DFT results

## β-indium monoselenide, under uniaxial strain of -1% in the [1-100] direction
r²SCAN+D3(BJ) results
energy relative to the unstrained cell: 0.563 meV/atom
uniaxial stress, positive in tension: -0.608 GPa

## cesium hexabromotungstate(V) (CsWBr6) in R-3m, biaxial ε∥ = +4.5%, (0001) plane
SevenNet-l3i5 (machine-learned potential) results
energy relative to the unstrained cell: 2.888 meV/atom
mean in-plane stress, positive in tension: 0.222 GPa

## PbCd3Se3Te in Pmm2, -1.5% biaxial strain in the (010) plane
GGA-PBEsol results
energy relative to the unstrained cell: 2.040 meV/atom
mean in-plane stress, positive in tension: -0.661 GPa

## magnesium cadmium selenide (Mg2Cd3Se5) in R-3m, +5.4% shear deformation between [1-100] and [11-20]
r²SCAN results
energy relative to the unstrained cell: 7.686 meV/atom
shear stress: 2.067 GPa

## CdSr2AsSb in Cmc21, biaxial ε∥ = +0.5%, (010) plane
PET-OMat-S (machine-learned potential) results
energy relative to the unstrained cell: 0.389 meV/atom
mean in-plane stress, positive in tension: 0.370 GPa

## tetragonal SrTiO3 in I4/mcm, +3.6% shear strain between [110] and [001]
r²SCAN results
energy relative to the unstrained cell: 5.425 meV/atom
shear stress: 4.185 GPa

## zinc titanium nitride (ZnTiN2) in I-42d, biaxial ε∥ = +1.5%, (001) plane
PET-OMat-S (machine-learned potential) results
energy relative to the unstrained cell: 2.659 meV/atom
mean in-plane stress, positive in tension: 2.288 GPa

## scandium aluminum nitride (Sc3AlN4) in C2/m, biaxial ε∥ = +0.75%, (001) plane
vdW-DF2 results
energy relative to the unstrained cell: 1.410 meV/atom
mean in-plane stress, positive in tension: 2.793 GPa